Computed values

ωB97M-V/SMD//B3LYP-D4 with no outer waters run on [FeCl4]2- (solvent: water), tetrahedral, quintet finished: Fe IAO atomic charge = 1.23 e, IAO charge per coordinated Cl (avg.) = -0.81 e, Fe atomic spin density = 3.73
ωB97M-V/SMD//B3LYP-D4 with no outer waters run on [Fe(NH3)(H2O)5]²⁺(aq), octahedral, quintet finished: Fe IAO atomic charge = 1.43 e, intrinsic atomic orbital charge on the ammonia ligand = 0.14 e, IAO group charge averaged over the water ligands = 0.09 e, charge of the most positive hydrogen atom in the intrinsic atomic orbital basis = 0.434 e, Fe atomic spin density = 3.79
ωB97M-V/SMD//B3LYP-D4 with no outer waters run on aqueous-phase [FeF3(OH)(H2O)2]−, distorted octahedral, sextet finished: Fe IAO atomic charge = 1.93 e, IAO charge per coordinated F (avg.) = -0.79 e, IAO partial charge of the OH ligand = -0.69 e, IAO group charge averaged over the water ligands = 0.06 e, charge of the most positive hydrogen atom in the intrinsic atomic orbital basis = 0.424 e, Fe atomic spin density = 4.32
ωB97M-V/SMD//B3LYP-D4 with no outer waters run on aqueous [Fe(C4H5O4)(OH)(H2O)4]⁺ ion, octahedral, sextet, ligand bound by 1 carboxyl O, protonated at carboxyl O; ligand, in any protonation state: succinate finished: Fe IAO atomic charge = 1.89 e, intrinsic atomic orbital charge on the succinate ligand = -0.62 e, IAO group charge averaged over the water ligands = 0.08 e, IAO partial charge of the OH ligand = -0.58 e, charge of the most positive hydrogen atom in the intrinsic atomic orbital basis = 0.443 e, Fe atomic spin density = 4.30
ωB97M-V/SMD//B3LYP-D4 with no outer waters run on aqueous [Fe(C2H3N3)2(H2O)4]³⁺, octahedral, sextet, ligand bound by 2 ring N, protonated at ring N ×2; ligand, in any protonation state: 1,2,4-triazole finished: Fe IAO atomic charge = 1.97 e, mean intrinsic atomic orbital charge per 1,2,4-triazole ligand = 0.26 e, IAO group charge averaged over the water ligands = 0.13 e, charge of the most positive hydrogen atom in the intrinsic atomic orbital basis = 0.458 e, Fe atomic spin density = 4.39
ωB97M-V/SMD//B3LYP-D4 with no outer waters run on [Fe(NH3)(H2O)5]3+ in water, octahedral, sextet finished: Fe IAO atomic charge = 2.00 e, intrinsic atomic orbital charge on the ammonia ligand = 0.22 e, IAO group charge averaged over the water ligands = 0.15 e, charge of the most positive hydrogen atom in the intrinsic atomic orbital basis = 0.459 e, Fe atomic spin density = 4.41
ωB97M-V/SMD//B3LYP-D4 with no outer waters run on [Fe(NCS)(H2O)5]²⁺(aq), octahedral, sextet, ligand bound by 1 N; ligand, in any protonation state: thiocyanate finished: Fe IAO atomic charge = 1.94 e, q_IAO(NCS ligand) = -0.61 e, IAO group charge averaged over the water ligands = 0.14 e, charge of the most positive hydrogen atom in the intrinsic atomic orbital basis = 0.453 e, Fe atomic spin density = 4.34
ωB97M-V/SMD//B3LYP-D4 with no outer waters run on [Fe(C3H5O3)(H2O)4]²⁺(aq), octahedral, sextet, ligand bound by 1 alcohol O and 1 carboxyl O, protonated at carboxyl O; ligand, in any protonation state: L-lactate finished: Fe IAO atomic charge = 1.88 e, intrinsic atomic orbital charge on the L-lactate ligand = -0.4 e, IAO group charge averaged over the water ligands = 0.13 e, charge of the most positive hydrogen atom in the intrinsic atomic orbital basis = 0.450 e, Fe atomic spin density = 4.28